Computed values

compound	case	functional	remark	result
B-site-doped BAs (F-43m) with 5.7×10²⁰ Be atoms per cm³ (1.56% of that sublattice)	periodic neutral impurities, r2SCAN lattice of the undoped host, spin-orbit coupling neglected	TASK on r2SCAN geometries	not checked against measurements	shift of the valence band edge on doping (aligned at the host's cores) 0.084 eV; spectral weight kept by the valence band edge 97 %; share of the valence band edge on Be 1.3 %; shift of the conduction band edge on doping (aligned at the host's cores) 0.041 eV; spectral weight kept by the conduction band edge 99 %; share of the conduction band edge on Be 0.3 %
beta-F₃Y	P interstitial (Pᵢ)	DFT (r2SCAN)	the spin is unsure; a lower state may be missing	unpaired electrons (charge -4) 1; local moment on the P atom (charge 0, in its PAW sphere) 0.40 μB; local moment on the P atom (charge -4, in its PAW sphere) -0.03 μB
bare HfO₂(-111) in the monoclinic phase	reaction TiCl4 → TiCl3* + Cl* (dissociative adsorption), lateral cell size 1.31 nm²	HSE06-D3(BJ)//r2SCAN+rVV10	-	calculated gap of the thin slab with its surface states (before the step) 5.62 eV; highest occupied level of the slab (before the step, relative to vacuum) -7.55 eV; lowest unoccupied level of the slab (before the step, relative to vacuum) -1.94 eV; calculated gap of the thin slab with its surface states (at the transition state) 3.49 eV; calculated gap of the thin slab with its surface states (with the products adsorbed) 3.68 eV
As-dimer-terminated (2×2)-GaAs(100) with a single H on every dimer	etch step *Ga + *AsH + HCl(g) + H2O(g) → *Ga-Cl + *AsH-H + H2O(g) (HCl splitting its H-Cl bond over Ga and AsH, with H2O as the proton's relay), A = 1.28 nm² per surface cell	r2SCAN+rVV10	not checked against measurements	co-adsorption energy of both molecules before reaction (negative if bound) -0.77 eV; reaction energy (from the separated reactants to the separated products) -0.68 eV; reaction energy (from the separated reactants to the adsorbed products, before desorption) -1.05 eV; desorption energy of the gaseous product 0.38 eV